Compound	Space group	Case	Method	Density of electronic states g(E) within roughly 0.2 eV on either side of the Fermi level [states/eV per atom]
Ta₂Mo₃Co₃	Amm2	at 7.5 GPa	DFT-PBE	1.223